Computed values

phenacite-type germanium(IV) nitride, starting from the P63 structure by GGA-PBE → total energy with respect to the P63/m structure 0.03 meV per atom
beta-silicon nitride, starting from the P63 structure by SevenNet-l3i5+D3(BJ) (machine-learned potential) → total energy with respect to the P63/m structure 0.00 meV per atom
silicon pyrophosphate in P2₁/c by MACE-MPA-0+D3(BJ) (machine-learned potential) → total energy with respect to the P63/m structure 44.52 meV per atom